Simulation summary

Crystal; Space group; Case; Theory; Remark; Result; experiment
Al4Sb3As; P-43m; -; MS2; -; "theoretical widest gap near the Fermi level 1.215 eV; theoretical gap between filled and empty levels 1.215 eV"; -
AlRu₂Ta; P4/mmm; (1 1 0) surface plane, film 8.8 angstroms in thickness; PBE; -; "mean distance to the nearest neighbour 2.613 Å; distance between the film's outermost nuclei 6.772 Å; shortest distance between two atoms 2.561 Å"; -
Co₄Mo₅Si₆Ti; Amm2; -; PBE; -; "density of states within about 0.4 eV of the Fermi level 0.661 states/eV per atom; energy of mixing from Ti3Co2Si3 and Mo3Co2Si3 in the Cmcm structure -27.23 meV/atom"; -
HfNbSi₈W₄Zr₂; Pm; -; r²SCAN; -; volume 15 Å³ per atom; -
ordered Ge₀.₅Si₄.₅C₂; Cm; neutral vacant Si site (site 5 of 9), 42 atoms per supercell; r²SCAN; -; largest shift of a host atom 0.455 Å; -
Ti; Fm-3m; (001) surface, 10.1 Å film; PBE; doubtful: it includes the strain energy of another functional's geometry; surface energy 1.6 J/m²; Ti (phase not stated): mean surface energy = 1.7 J/m² (high temperature, printed temperature unit doubtful)
MoNb; Cmmm; at a (100) biaxial strain of -1.5%; PBE; -; density of states within about 0.4 eV of the Fermi level 0.643 states/eV per atom; -
O₄TaW; Cmmm; -; revTPSS; doubtful: the cell's symmetry or starting geometry may have kept it from a lower structure; density of states within about 0.4 eV of the Fermi level 0.408 states/eV per atom; -
H₂KO₃PTe; Cm; As-for-P substitution, substituted fraction x = 1/4; MS2; doubtful: it includes the strain energy of another functional's geometry; substitution energy 2.4 eV; -
vacancy-ordered double perovskite Rb2WCl6; Fm-3m; neutral Rb vacancy, 36-atom cell; vdW-DF-cx; doubtful: the average over energy may be far from the value at the Fermi level itself, and can even change the other way; density of states within about 0.4 eV of the Fermi level 0.753 states/eV per atom; -
As₄NbV; Cm; (0 1 0) surface plane, film 5.0 angstroms in thickness; PBE; -; work function 4.3 eV; -
wolframite InTaO4; P2/c; (001) surface, 10.4 Å film; HSE06@PBE; -; theoretical band gap 4.5 eV; -